| formula | symmetry | theory | remark | alloy formation enthalpy from the P2/m parent compounds ScInN$_2$ and AlInN$_2$ [meV per atom] |
|---|---|---|---|---|
| monoclinic ScAl$_2$In$_3$N$_6$ | #10 | r2SCAN meta-GGA | doubtful: the cell and its end members may not have kept one structure | 49.31 |